DFT results

Mg2AlB6 (Pbam, no. 55) / r²SCAN / modulus of rigidity 130 GPa / elastic modulus (E) 311 GPa / Poisson's coefficient ν 0.19 / mass per unit volume 2.78 g/cc / bulk modulus B 165 GPa / universal anisotropy index A^U 1.9
YMnB (P4/nmm, no. 129) / r2SCAN+rVV10 / modulus of rigidity 54.6 GPa / elastic modulus (E) 133 GPa / Poisson's coefficient ν 0.22 / mass per unit volume 5.17 g/cc / bulk modulus B 78.4 GPa / universal anisotropy index A^U 0.36
manganic carbonate (Mn2(CO3)3) (P-1, no. 2) / r2SCAN+U / modulus of rigidity 14.1 GPa / elastic modulus (E) 37.2 GPa / Poisson's coefficient ν 0.32 / mass per unit volume 2.47 g/cc / bulk modulus B 29.2 GPa / universal anisotropy index A^U 5.2
La2CuGa10 (I4/mmm) / r²SCAN / modulus of rigidity 42.0 GPa / elastic modulus (E) 107 GPa / Poisson's coefficient ν 0.27 / mass per unit volume 6.88 g/cc / bulk modulus B 78.2 GPa / universal anisotropy index A^U 0.96
Y3Mg2C (Cmmm, no. 65) / r²SCAN / modulus of rigidity 30.0 GPa / elastic modulus (E) 74.7 GPa / Poisson's coefficient ν 0.24 / mass per unit volume 3.64 g/cc / bulk modulus B 47.2 GPa / universal anisotropy index A^U 1.1
CsCl-type DyMg / r²SCAN / modulus of rigidity 21.7 GPa / elastic modulus (E) 55.6 GPa / Poisson's coefficient ν 0.28 / mass per unit volume 5.70 g/cc / bulk modulus B 42.3 GPa / universal anisotropy index A^U 3.9
La3Zn2In (P4/mmm, no. 123) / r²SCAN / modulus of rigidity 23.7 GPa / elastic modulus (E) 61.2 GPa / Poisson's coefficient ν 0.29 / mass per unit volume 6.56 g/cc / bulk modulus B 49.3 GPa / universal anisotropy index A^U 1.2
FeRhAl2 (P4/mmm, no. 123) / r²SCAN / modulus of rigidity 99.5 GPa / elastic modulus (E) 248 GPa / Poisson's coefficient ν 0.25 / mass per unit volume 6.83 g/cc / bulk modulus B 163 GPa / universal anisotropy index A^U 0.21
CoZn6 (Fm-3m, no. 225) / r²SCAN / modulus of rigidity 41.3 GPa / elastic modulus (E) 109 GPa / Poisson's coefficient ν 0.32 / mass per unit volume 7.55 g/cc / bulk modulus B 104 GPa / universal anisotropy index A^U 2.3
Y6SnAs2Te3 (C2/m, no. 12) / r2SCAN+rVV10 / modulus of rigidity 43.4 GPa / elastic modulus (E) 108 GPa / Poisson's coefficient ν 0.24 / mass per unit volume 5.92 g/cc / bulk modulus B 69.1 GPa / universal anisotropy index A^U 1.0
Sr2MgRh4Sb3 (P-4m2, no. 115) / r²SCAN / modulus of rigidity 32.5 GPa / elastic modulus (E) 88.1 GPa / Poisson's coefficient ν 0.35 / mass per unit volume 7.55 g/cc / bulk modulus B 99.6 GPa / universal anisotropy index A^U 0.38
Sr2ScZn3Sn4 (P-4m2, no. 115) / r²SCAN / modulus of rigidity 25.9 GPa / elastic modulus (E) 66.7 GPa / Poisson's coefficient ν 0.29 / mass per unit volume 5.79 g/cc / bulk modulus B 51.7 GPa / universal anisotropy index A^U 0.31
Ti5Ge3 (I4/mcm, no. 140) / r²SCAN / modulus of rigidity 83.1 GPa / elastic modulus (E) 206 GPa / Poisson's coefficient ν 0.24 / mass per unit volume 5.90 g/cc / bulk modulus B 132 GPa / universal anisotropy index A^U 0.25
Fe3Ga2Si3 (P-1, no. 2) / r²SCAN / modulus of rigidity 118 GPa / elastic modulus (E) 283 GPa / Poisson's coefficient ν 0.20 / mass per unit volume 6.67 g/cc / bulk modulus B 155 GPa / universal anisotropy index A^U 0.14
Mg4NiZn (I4/mcm, no. 140) / r²SCAN / modulus of rigidity 21.3 GPa / elastic modulus (E) 56.8 GPa / Poisson's coefficient ν 0.33 / mass per unit volume 3.33 g/cc / bulk modulus B 55.9 GPa / universal anisotropy index A^U 4.2
C14H12CuN2O8S2 (P-1) / r2SCAN+rVV10 / modulus of rigidity 8.7 GPa / elastic modulus (E) 22.5 GPa / Poisson's coefficient ν 0.29 / mass per unit volume 2.04 g/cc / bulk modulus B 15.2 GPa / universal anisotropy index A^U 3.0
Cr2Rh3Pt3 (Pmmm, no. 47) / r²SCAN / modulus of rigidity 128 GPa / elastic modulus (E) 325 GPa / Poisson's coefficient ν 0.27 / mass per unit volume 14.6 g/cc / bulk modulus B 232 GPa / universal anisotropy index A^U 0.29
V10Ge6C (P-31m, no. 162) / r²SCAN / modulus of rigidity 120 GPa / elastic modulus (E) 292 GPa / Poisson's coefficient ν 0.22 / mass per unit volume 7.15 g/cc / bulk modulus B 171 GPa / universal anisotropy index A^U 0.05
Ca2MgIr2 (Immm, no. 71) / r²SCAN / modulus of rigidity 33.1 GPa / elastic modulus (E) 87.4 GPa / Poisson's coefficient ν 0.32 / mass per unit volume 7.57 g/cc / bulk modulus B 77.5 GPa / universal anisotropy index A^U 0.59
AgNi2TeO6 (P1) / r2SCAN+U / modulus of rigidity 54.5 GPa / elastic modulus (E) 146 GPa / Poisson's coefficient ν 0.34 / mass per unit volume 6.59 g/cc / bulk modulus B 151 GPa / universal anisotropy index A^U 0.42
Sm3Rh (Pnma, no. 62) / r²SCAN / modulus of rigidity 11.9 GPa / elastic modulus (E) 33.0 GPa / Poisson's coefficient ν 0.39 / mass per unit volume 8.07 g/cc / bulk modulus B 49.7 GPa / universal anisotropy index A^U 11
silver orthosilicate (Ag4SiO4) (P42/n, no. 86) / r²SCAN / modulus of rigidity 12.1 GPa / elastic modulus (E) 34.3 GPa / Poisson's coefficient ν 0.42 / mass per unit volume 6.65 g/cc / bulk modulus B 66.1 GPa / universal anisotropy index A^U 1.6
Ba3Zn8Ga3 (C2/m, no. 12) / r²SCAN / modulus of rigidity 26.9 GPa / elastic modulus (E) 67.5 GPa / Poisson's coefficient ν 0.26 / mass per unit volume 6.02 g/cc / bulk modulus B 44.7 GPa / universal anisotropy index A^U 0.75
VMoRh (P4/nmm) / r²SCAN / modulus of rigidity 89.5 GPa / elastic modulus (E) 238 GPa / Poisson's coefficient ν 0.33 / mass per unit volume 9.64 g/cc / bulk modulus B 235 GPa / universal anisotropy index A^U 0.15
Y2CuGa (P21/m, no. 11) / r²SCAN / modulus of rigidity 35.7 GPa / elastic modulus (E) 91.3 GPa / Poisson's coefficient ν 0.28 / mass per unit volume 5.66 g/cc / bulk modulus B 67.7 GPa / universal anisotropy index A^U 1.0
L12-ordered AgAu3 / r²SCAN / modulus of rigidity 23.2 GPa / elastic modulus (E) 66.0 GPa / Poisson's coefficient ν 0.42 / mass per unit volume 16.6 g/cc / bulk modulus B 140 GPa / universal anisotropy index A^U 0.87
Ba2Zn2Ga (C2/m) / r²SCAN / modulus of rigidity 9.2 GPa / elastic modulus (E) 24.6 GPa / Poisson's coefficient ν 0.34 / mass per unit volume 5.36 g/cc / bulk modulus B 25.0 GPa / universal anisotropy index A^U 2.4
MgZr3Pd12 (P4/mmm, no. 123) / r²SCAN / modulus of rigidity 79.0 GPa / elastic modulus (E) 205 GPa / Poisson's coefficient ν 0.30 / mass per unit volume 10.3 g/cc / bulk modulus B 171 GPa / universal anisotropy index A^U 0.33
Cd3O2Cl2 (P21/c, no. 14) / r²SCAN / modulus of rigidity 22.6 GPa / elastic modulus (E) 61.5 GPa / Poisson's coefficient ν 0.36 / mass per unit volume 5.64 g/cc / bulk modulus B 74.3 GPa / universal anisotropy index A^U 0.25
CrTeS4 (P2/m) / r2SCAN+rVV10 / modulus of rigidity 27.4 GPa / elastic modulus (E) 66.4 GPa / Poisson's coefficient ν 0.21 / mass per unit volume 4.04 g/cc / bulk modulus B 26.8 GPa / universal anisotropy index A^U 5.2
PtCu4Zn4 (I4/mmm) / r²SCAN / modulus of rigidity 41.8 GPa / elastic modulus (E) 115 GPa / Poisson's coefficient ν 0.37 / mass per unit volume 10.2 g/cc / bulk modulus B 148 GPa / universal anisotropy index A^U 3.0
BiInS2 (R-3m, no. 166) / r2SCAN+rVV10 / modulus of rigidity 19.2 GPa / elastic modulus (E) 52.5 GPa / Poisson's coefficient ν 0.37 / mass per unit volume 6.35 g/cc / bulk modulus B 63.9 GPa / universal anisotropy index A^U 8.7